First-principles data

Ag2In5Sn (No. 8) / PBEsol / calculated E_gap: 0.0 eV
HfB12(001) surface (No. 225), 3.7 Å thin film / HSE06 / calculated E_gap: 0.0 eV